DFT results

2H-WS2 (P63/mmc), Cl on S's site next to interstitial H, 2H polytype, at the measured lattice, charge 0, Cs symmetry, local vibrational mode: the 3rd highest of 6, a bend or wag of H across its bonds to W and Cl
functional: r2SCAN meta-GGA
mode kinetic energy fraction on the defect H: 0.91
fractional contribution to the mode kinetic energy from a W neighbour 1.62 Å away from the H of the defect: 0.04
inclination to the c axis of the motion of the hydrogen atom in the defect: 88 °

θ-Al2O3 (C2/m), interstitial H, charge -1, Cs symmetry, local vibrational mode: the 2nd highest of 3
functional: r2SCAN meta-GGA
mode kinetic energy fraction on the defect H: 0.97